Calculated properties

[r2SCAN meta-GGA] Cu2CdGeTeS3 [No. 8], neutral point defect V_Te: M_tot(with vacancy) − M_tot(pristine) = 0.00 μ_B
[r2SCAN meta-GGA] orthorhombic zinc monoarsenide, neutral point defect V_Zn: M_tot(with vacancy) − M_tot(pristine) = 0.00 μ_B
[r2SCAN+U] BaCo2(PO4)2 [No. 147], neutral point defect V_O: M_tot(with vacancy) − M_tot(pristine) = 0.00 μ_B
[r2SCAN meta-GGA] CdAl2GeN4 [I-42m], neutral N vacancy (remark: unsure): M_tot(with vacancy) − M_tot(pristine) = 0.00 μ_B